First-principles data

Ge adatom on Cu(110) / r2SCAN+rVV10 / shortest distance to an Cu atom at the most stable adsorption site: 2.44 angstrom / adsorption height at the most stable site, measured from the clean surface's topmost atom: 1.17 angstrom / net Bader charge at the lowest-energy adsorption site: -0.02 e / abs(μ_spin) on the adatom (Hirshfeld, lowest site): 0.00 μ_B